First-principles data

We ran SCAN on CsPbBr3 (cesium lead bromide) (Pm-3m) (at the lattice parameters of CsPbI3) and found that its calculated energy band gap is 2.4 eV.